Q: What does r2SCAN+SOC give for kesterite SnZnAg2Te4?
A: The enthalpy of formation is -0.3 eV/atom.